First-principles data

When Ti-doped 4H-SiC (P6₃mc, 1.3×10²¹ cm⁻³, 2.78% of C sites substituted) (uncharged dopants in a regular array, each on a quasi-cubic site next to 4 silicon atoms, r2SCAN lattice as before doping, mirror-only site symmetry, SOC ignored) is calculated with HSE06 on r²SCAN geometries (remark: not checked against measurements), the Ē_d − E_V of the lowest Ti d level in the CB is 3.40 eV, the bottom edge of the lowest conduction-band Ti d level, measured from the VBM is 3.38 eV, the top of the lowest resonant Ti d band in the CB, measured from the VBM is 3.41 eV, the occupation of the first Ti d level within the conduction band is 0.0 % and the share on Ti of the lowest Ti d level in the conduction band is 36 %.